Calculations on Zr2TiV6Mn3 [Immm, no. 71] (+0.5% [001] uniaxial strain) with HSEsol yield an electronic DOS in a window of about ±0.4 eV centered on the Fermi energy of 0.741 states/eV per atom.
Calculations on Pd3Co3Pt2Ni2 [P4mm, no. 99] (in the Fe3Co3Pt2Ni2 lattice) with r²SCAN yield a computed energy gap of 0.00 eV.
Calculations on FeSi [P21/c, no. 14] with PBEsol+DMFT yield a maximum dynamically screened moment of a d shell in the paramagnetic state of 0.437 μB, an instantaneous d-shell moment (maximum over sites) of 1.683 μB and a quasiparticle mass enhancement of 1.567.
Calculations on CsNa2SbSe4 [I-42m, no. 121] (uniaxial strain ∥ [100]: +1.6%, transverse dimensions constant) with r²SCAN yield a direction-averaged hole mass m_h (harmonic mean) of 1.700 mₑ, an E_strain of 0.887 meV per atom and a uniaxial stress (tension positive) of 0.587 GPa.
With PET-OMAD-S (machine-learned potential), we obtain for Cd2GeSe4 [Aem2, no. 39] a Hill-averaged shear modulus G_H of 15.58 GPa, an aggregate Young's modulus Y (VRH) of 40.79 GPa, a maximum phonon frequency at Γ (simulation cell) of 275.4 cm⁻¹, an energy per atom referenced to the I-4 atomic arrangement of 55.01 meV per atom, a VRH Poisson's ratio of 0.309 and a speed of sound (longitudinal, polycrystalline) of 3.174 km s⁻¹.
Calculations on Y2CoWO6 [R-3, no. 148] (moments aligned ferromagnetically) with LDA yield an electronic DOS in a window of about ±0.2 eV centered on the Fermi energy of 0.428 states/eV per atom, a spin polarization ratio near the Fermi energy of 2.91 % and a max. atomic spin moment m_s of 1.950 μB.
Calculations on KSiN5O2 [P21/c, no. 14] with MACE-MPA-0 (machine-learned potential) yield an E_form of -0.38 eV per atom.
Calculations on Ti2Zr2O [P4/mmm, no. 123] (under biaxial strain of -0.8% in the (110) plane) with MACE-MPA-0 (machine-learned potential) yield a volume per atom of 16.6 A^3/atom.
With HSE06+D3(BJ), we obtain for C6H10Cl4N4Pd [P-1, no. 2] a computed energy gap of 3.48 eV.
Calculations on In3B3As4Sb2 [P3m1] with r²SCAN yield an electronic DOS in a window of about ±0.4 eV centered on the Fermi energy of 0.145 states/eV per atom.
With GW (G₀W₀@HSE06), we obtain for CuNCO [P21/m, no. 11] (under biaxial strain of +1.5% in the (001) plane) a computed minimum direct energy gap of 5.434 eV.
With r²SCAN, we obtain for Cs4NaLiB2P4 [Cm, no. 8] an absorption edge at α = 10 μm⁻¹ of 2.419 eV, a R at 589 nm of 22.42 %, a refractive index n (λ = 589 nm) of 2.799, a 589 nm extinction coefficient of 0.004, a refractive index n (λ = 193 nm) of 1.755 and a 193 nm extinction coefficient of 0.912.
With r²SCAN, we obtain for Pb6SnO8 [Fm-3m] a Hill-averaged shear modulus G_H of 42.64 GPa, an aggregate Young's modulus Y (VRH) of 111.4 GPa, a C11 of 164.6 GPa, a C12 of 61.50 GPa and a C44 of 37.56 GPa.
With PBEsol, we obtain for BaRhPb3 [I4mm] a C33 of 86.10 GPa, a C44 of 17.48 GPa, a VRH Poisson's ratio of 0.332, a speed of sound (longitudinal, polycrystalline) of 2.967 km s⁻¹, a S-wave velocity of the polycrystalline material of 1.490 km s⁻¹ and a θ_D from the mean sound velocity of 163.1 K.
With rSCAN, we obtain for CsRbTeSe [P3m1, no. 156] a volume per atom of 46.5 A^3/atom.
With r2SCAN+rVV10, we obtain for Nb2Mo2Cr6CoNi [P2/m, no. 10] an E_form of 0.15 eV per atom.